{"formula": "gaseous Zr(NHtBu)(OMe)3", "case": "name: (tert-butylamido)trimethoxozirconium", "xc": "ωB97X-D3(BJ)", "net atomic charge of zirconium in the Hirshfeld scheme [e]": 0.80, "summed Hirshfeld atomic charges of the tert-butylamido ligand [e]": -0.13, "minimum Hirshfeld charge of any OMe ligand [e]": -0.23, "highest Hirshfeld charge on a methoxy ligand [e]": -0.21}